Computed values

Li3Bi5(PO4)6 (R3); HSE; net spin moment: 0.00 Bohr magnetons per atom
Mg3N2 (Ia-3); r²SCAN; net spin moment: 0.00 Bohr magnetons per atom